Computed values

According to rev-vdW-DF2, the band of the rock of NH2 bonded to Hf and Si (2 modes per cell) at the reacting site after the step N-H* + Hf(NEtMe)4 → N-Hf(NEtMe)3* + HNEtMe on (101) facet of SiO2 (α-cristobalite) terminated by NH2 at an areal density of 4.9 nm⁻² (A_cell = 1.6 nm²) (remark: not checked against measurements; one of several forms of this termination; the product may have lower forms; less sure, as it couples to atoms that were held) has an IR band intensity per simulation cell (electric field along the surface normal) of 3.2 km/mol.